{"compound": "ZrIrNiSn intermetallic", "space_group": "R3m", "system": "+1.2% uniaxial deformation along [11-20]", "method": "PBEsol", "remark": "doubtful: the cells may differ in a second way, such as a distortion that only some of them made, so their differences needn't come from the stated change", "shortest Zr–neighbor distance in the first coordination shell [Å]": 2.737}
{"compound": "hafnium zirconium sulfide (Hf4ZrS10)", "space_group": "C2/m", "method": "r2SCAN+D3(BJ)", "shortest Zr–neighbor distance in the first coordination shell [Å]": 2.556, "largest Zr–ligand distance in the first coordination shell [Å]": 2.565}
{"compound": "ZrSe3", "space_group": "P21/m", "method": "HSE06+D3", "shortest Zr–neighbor distance in the first coordination shell [Å]": 2.723, "largest Zr–ligand distance in the first coordination shell [Å]": 2.870}
{"compound": "HfSe2Te2Zr", "space_group": "P2/m", "method": "r2SCAN+rVV10", "shortest Zr–neighbor distance in the first coordination shell [Å]": 2.701, "largest Zr–ligand distance in the first coordination shell [Å]": 2.898}
{"compound": "ZrTi3Se12", "space_group": "Cm", "method": "HSE06+D3", "shortest Zr–neighbor distance in the first coordination shell [Å]": 2.676, "largest Zr–ligand distance in the first coordination shell [Å]": 2.873}
{"compound": "zirconium niobium selenide (ZrNbSe4)", "space_group": "P2/m", "method": "r2SCAN+rVV10", "shortest Zr–neighbor distance in the first coordination shell [Å]": 2.676, "largest Zr–ligand distance in the first coordination shell [Å]": 2.681}
{"compound": "zirconium cobalt nitride (Zr8Co2N)", "space_group": "C2/m", "method": "r2SCAN", "shortest Zr–neighbor distance in the first coordination shell [Å]": 2.240, "largest Zr–ligand distance in the first coordination shell [Å]": 2.603}